Computed values

Formula	Symmetry	Case	Theory	Remark	Result
anatase TiO2	I41/amd	Zn on Ti's site, charge -2, atom: O with 2 Ti at 1.86 Å and 1 Zn at 2.17 Å, 2.2 Å from the defect	HSE06 ΔSCF on r2SCAN geometries	such values missed their lab check	O 1s core-level shift (CLS) referenced to the ideal bulk crystal -0.60 eV
quartz (SiO2)	P3221	substitutional Hg impurity at the Si site, charge -2, atom: O with 1 Si at 1.56 Å and 1 Hg at 2.25 Å, 2.2 Å from the defect	PBEsol ΔSCF on r2SCAN geometries	such values missed their lab check	O 1s core-level shift (CLS) referenced to the ideal bulk crystal -4.59 eV
amorphous In-Ga-Zn-O (In:Ga:Zn = 2:1:2)	-	O atom (neighbours Zn at 1.95 Å (which has 4 O), Zn at 1.97 Å (5 O), Zn at 1.98 Å (3 O), In at 2.21 Å (4 O); 2.68 Å from the defect) at interstitial H (charge -1; as H on metal; nearest metals Zn at 1.6 Å, In at 2.0 Å, Zn at 2.8 Å, Zn at 3.5 Å and Zn at 3.6 Å)	HSE06 ΔSCF on r2SCAN geometries	not checked against measurements; a learned potential made the glass; usually not the lowest form at this charge; without the cell's charged background, about 0.2 eV higher per unit of positive charge	O 1s core-level shift (CLS) from the mean O binding energy in the pristine film -0.78 eV
amorphous In-Ga-Zn-O (In:Ga:Zn = 4:2:3)	-	O atom (of those within 4 Å) whose 1s level changes most at an O vacancy holding two H (charge 0)	r2SCAN ΔSCF	not checked against measurements; a learned potential made the glass	mean O 1s core-level binding-energy shift over 5 sites (relative to the O mean in the defect-free film) -0.44 eV; XPS binding-energy shift of O 1s from the oxygen average in the defect-free film (lowest value among 5 sites) -0.73 eV; O 1s BE shift vs. the defect-free film's O mean (highest of 5 sites) 0.05 eV; intersite spread in the chemical shift of the O 1s photoelectron binding energy (1σ, 5 sites) 0.34 eV
Al2O3 on GaN(0001)	-	O atom (bonded to 3 Al at 1.68 to 1.98 Å; 2.6 Å from the defect's centre; 2.9 Å into the amorphous Al2O3 from the interface at the Ga face (0001) of GaN) at an O vacancy (charge +2; 4.8 Å into the amorphous Al2O3 from the interface at the Ga face (0001) of GaN) in a stack	HSE06 ΔSCF	atoms' shifts narrowly missed their lab check; one small model of the interface; the glass has partly ordered; includes a wider rearrangement of the stack; not converged with the cell's size	O 1s chemical shift relative to the same atom in the absence of the defect 1.32 eV
layer of (001)-oriented m-HfO2 with an amorphous SiO2 underlayer	-	O atom (bonded to 1 Si at 1.64 Å and 2 Hf at 2.15 to 2.19 Å; 2.4 Å from the defect's centre; 0.2 Å into the amorphous SiO2 from the interface) at an O vacancy (charge -1; spin moment 1 μB; 0.5 Å into the monoclinic HfO2 from the interface) in a stack	r2SCAN ΔSCF on HSE06 geometries	atoms' shifts narrowly missed their lab check; one small model of the interface; the mean of any spin-split line; includes this model's interface dipole	shift in the oxygen 1s binding energy from its average in the interior of the monoclinic HfO2 in the structure without the defect 0.44 eV
4H-SiC	-	O at an interstitial site neighboring N at an interstitial site, 4H polytype, charge +1, on the C site with 4 Si at 1.89 Å, atom: O with 1 C at 1.46 Å and 2 Si at 1.68 to 1.73 Å, part of the defect	HSE06 ΔSCF on r2SCAN geometries	such values missed their lab check	O 1s core-level shift with respect to O_C in the +2 charge state -0.39 eV
amorphous In-Ga-Zn-O (In:Ga:Zn = 2:1:1)	-	O atom (neighbours Zn at 1.96 Å (which has 4 O), In at 2.09 Å (6 O), In at 2.10 Å (6 O)), pristine, quenched model 2	HSE06 ΔSCF on r2SCAN geometries	not checked against measurements; a learned potential made the glass	O 1s core-level shift (CLS) from the mean O binding energy in the pristine film -0.68 eV
SiO2 on fully relaxed (001) Si0.5Ge0.5	-	O atom (bonded to 2 Si at 1.62 to 1.64 Å with an angle of 148°; 0.4 Å into the Si0.5Ge0.5 from the interface) in a stack	PBEsol ΔSCF on HSE06 geometries	atoms' shifts narrowly missed their lab check; one small model of the interface; the alloy is an ordered stand-in; includes this model's interface dipole	O 1s chemical shift from the average binding energy in the bulk-like region of the amorphous SiO2 -1.41 eV; initial-state component of the oxygen 1s chemical shift from the mean peak position inside the amorphous SiO2 -0.04 eV; screening contribution to the O 1s binding energy shift relative to the average in the amorphous SiO2 interior -1.37 eV
amorphous Al2O3 on an amorphous In3GaZn2O8 substrate	-	O atom (bonded to 2 Al at 1.69 to 1.70 Å with an angle of 136°; 3.7 Å from the defect's centre; 1.9 Å into the amorphous Al2O3 from the interface) at an O vacancy (charge +2; 4.2 Å into the amorphous Al2O3 from the interface) in a stack	HSE06 ΔSCF	atoms' shifts narrowly missed their lab check; one small model of the interface; includes a wider rearrangement of the stack; includes this model's interface dipole	O 1s core-level shift with respect to the mean binding energy in the interior of a-In3GaZn2O8 without the defect -0.09 eV
amorphous InGaZnO4 of low density (5.53 g/cm³)	-	O atom (neighbours Ga at 1.85 Å (which has 4 O), Zn at 1.93 Å (4 O), In at 2.11 Å (5 O), Zn at 2.41 Å (5 O)), defect-free, quenched sample 2	HSE06 ΔSCF on r2SCAN geometries	not checked against measurements; a learned potential made the glass	O 1s core-level shift (CLS) from the mean O binding energy in the pristine film -0.09 eV
cubic diamond (C)	-	substitutional O atom neighboring a substitutional Ge atom, charge 0, atom: O with 2 C at 1.41 Å and 1 Ge at 1.76 Å, part of the defect	HSE06 ΔSCF on r2SCAN geometries	such values missed their lab check	O 1s core-level binding energy shift relative to interstitial O in charge state 0 1.35 eV
bare C54-phase TiSi2(001)	-	O atom (bonded to H and C, and to Ti of the surface) of intact adsorbed CF3COOH, adsorbate coverage of 0.64 per nm²	PBEsol ΔSCF on r2SCAN+rVV10 geometries	not checked against measurements; the thin slab distorts; the surface is metastable, as it has a lower form	O 1s core-electron binding energy shift (ΔCEBE) from the O with bonded neighbours H and C in CF3COOH vapour, once the pre-adsorption work function is added to the surface value -3.28 eV
amorphous Al2O3 on an amorphous InGaZnO4 substrate	-	mean line of the regular O atoms inside the amorphous Al2O3 in a stack	PBEsol ΔSCF on HSE06 geometries	one small model of the interface; the band offset between the layers probably has the wrong sign	O 1s chemical shift from the average binding energy in the bulk-like region of the amorphous InGaZnO4 0.53 eV
amorphous In-Ga-Zn-O (In:Ga:Zn = 1:1:4)	-	O atom (of a hydroxyl; neighbours Zn at 2.01 Å (which has 4 O), Zn at 2.12 Å (4 O), In at 2.14 Å (5 O); H at 1.011 Å; 1.01 Å from the defect) at interstitial H (charge +1; as a hydroxyl; nearest metals Zn at 2.3 Å, Zn at 2.4 Å, Zn at 2.4 Å, In at 2.5 Å and Zn at 2.6 Å)	r2SCAN ΔSCF	a learned potential made the glass; includes a lasting rearrangement of the glass; without the cell's charged background, about 0.2 eV higher per unit of positive charge	O 1s core-level shift (CLS) from the mean O binding energy in the pristine film 1.45 eV
hydroxylated hexagonal La2O3(0001) surface at a coverage of 10.0 OH nm⁻²	-	surface O atom (bonded to 6 La; 3.2 Å below the surface's top heavy atom; one of 2 alike)	PBEsol ΔSCF on r2SCAN+rVV10 geometries	its lab check passed, but had no case like this; one of several forms of this termination; the surface is metastable, as it has a lower form; the substrate's O line converged slowly; a little less sure, as it converged slowly	E_B(O 1s) − E_B(substrate O 1s) -0.25 eV
clean AlN(10-10)	-	O atom (bonded to H and C, and to Al of the surface) of intact adsorbed acetylacetone (enol), adsorbate coverage of 1.08 per nm²	HSE06 ΔSCF on r2SCAN+rVV10 geometries	not checked against measurements; at best metastable, as a reacted form is lower	core-level O 1s binding-energy shift (relative to O bonded to H and C in gaseous Hacac) 0.21 eV
bare monoclinic HfO2(001)	-	O atom (in OH; bonded to H, and to 2 Hf of the surface) of reacted H2O (split into OH (on Hf) and H (on O)), coverage 0.95 per nm²	PBEsol ΔSCF on r2SCAN+rVV10 geometries	not checked against measurements; the surface is metastable, as it has a lower form; other products may be lower	XPS chemical shift of O 1s vs. O bonded to 2 H in H2O(g) -2.54 eV
amorphous In-Ga-Zn-O (In:Ga:Zn = 3:1:1)	-	O atom (of a hydroxyl; neighbours In at 2.07 Å (which has 5 O), In at 2.26 Å (7 O); H at 0.983 Å; 0.98 Å from the defect) at interstitial H (charge -1; as a hydroxyl; nearest metals In at 2.4 Å, In at 2.5 Å, In at 2.9 Å, Ga at 2.9 Å and Ga at 3.3 Å)	HSE06 ΔSCF on r2SCAN geometries	a learned potential made the glass; metals trap two of the electrons, and in HSE06 such forms are almost never as stable as charge +1; without the cell's charged background, about 0.2 eV higher per unit of positive charge	O 1s core-level shift (CLS) from the mean O binding energy in the pristine film 0.48 eV
monoclinic HfZrO4	Pc	H at an interstitial site neighboring a substitutional Ga impurity at the Hf site, polar orthorhombic phase, Hf and Zr in alternate (001) planes, charge 0, atom: O with 1 H at 0.98 Å, 1 Ga at 2.04 Å, 1 Hf at 2.36 Å and 1 Zr at 2.38 Å, 1.0 Å from the defect	HSE06 ΔSCF on r2SCAN geometries	such values missed their lab check	O 1s BE shift referenced to the same crystallographic site in the pristine host 1.86 eV; O 1s BE shift referenced to the mean over O sites in the pristine host 1.62 eV
corundum (Al2O3)	-	O self-interstitial, charge 0, atom: O with 1 O at 1.47 Å and 2 Al at 1.84 to 1.92 Å, part of the defect	PBEsol ΔSCF on r2SCAN geometries	such values missed their lab check	O 1s core-level shift (CLS) referenced to the ideal bulk crystal 1.36 eV
amorphous HfO2 film between (111)-oriented platinum electrodes	-	O atom (bonded to 2 Hf at 2.06 to 2.07 Å and 1 Pt at 2.21 Å; 2.3 Å into the amorphous HfO2 from the electrode's outer plane) in a stack	r2SCAN ΔSCF	atoms' shifts narrowly missed their lab check; one small model of the interface; the stack has a lower, rebuilt form; the shift's zero is unsure by a few tenths of an eV	core-level shift (CLS) of O 1s from its mean binding energy in amorphous HfO2 between 3 and 5.5 Å from the metal -0.50 eV
a-HfO2 between two TiN(001) contacts	-	O atom (bonded to 1 Al at 1.86 Å and 2 Hf at 2.02 to 2.14 Å; bonded to the added Al; 2.1 Å into the amorphous HfO2 from the electrode's outer plane) at Al on Ti's site (0.3 Å outside the electrode's outer plane) in a stack	LAK ΔSCF on r2SCAN geometries	atoms' shifts narrowly missed their lab check; one small model of the interface; the stack has a lower, rebuilt form; the shift's zero is unsure by a few tenths of an eV	O 1s core-level shift (CLS) referenced to the average binding energy 3 to 5.5 Å from the metal in amorphous HfO2 with the defect absent -0.26 eV
amorphous Hf0.5Zr0.5O2 on amorphous SiO2	-	O atom (bonded to 1 Si at 1.59 Å and 1 Hf at 2.04 Å with an angle of 127°; 0.5 Å into the amorphous Hf0.5Zr0.5O2 from the interface) in a stack	PBEsol ΔSCF on HSE06 geometries	atoms' shifts narrowly missed their lab check; one small model of the interface	O 1s chemical shift from the average binding energy in the bulk-like region of the amorphous Hf0.5Zr0.5O2 0.30 eV; initial-state component of the oxygen 1s chemical shift from the mean peak position inside the amorphous Hf0.5Zr0.5O2 -0.48 eV; screening contribution to the O 1s binding energy shift relative to the average in the amorphous Hf0.5Zr0.5O2 interior 0.78 eV